{"compound": "Co₄Ni₄AsP₃", "space_group": "I4mm", "system": "5 GPa", "method": "PBEsol+DMFT", "largest lasting moment of a d shell in the paramagnet [μB]": 0.052, "largest instantaneous moment of a d shell [μB]": 1.355, "mass enhancement of the quasiparticles": 1.327}
{"compound": "TiFeNiAl", "space_group": "F-43m", "method": "PBEsol+DMFT", "largest lasting moment of a d shell in the paramagnet [μB]": 0.505, "largest instantaneous moment of a d shell [μB]": 1.722, "mass enhancement of the quasiparticles": 1.606}